First-principles data

| compound | symmetry | system | method | remark | result | expt. |
|---|---|---|---|---|---|---|
| Co1 Re3 | - | slab cut parallel to the (10-10) plane, with a thickness of about 9 Å | PBE | - | work function 4.7 eV | - |
| B16 Cr1 Mo2 W1 | P-1 | - | PBE | doubtful: it includes the strain energy of another functional's geometry | energy of formation -0.2 eV/atom | - |
| hcp Cd(10-10) surface | - | 5.1 Å thick film | PBEsol | - | work function 4.1 eV | Cd (P63/mmc): work function = 4 eV (photoelectric) |
| Ge1 Sc2 Te4(100) surface | I-4m2 | 5.9 Å thick film | HSE03 | - | computed smallest direct gap 1.621 eV | - |